First-principles data

Q: What does HISS give for VCuNi (P-6m2)?
A: The density of states within about 0.2 eV of the Fermi level is 0.330 states/eV per atom and the mean Fermi velocity is 6.499 10⁵ m/s.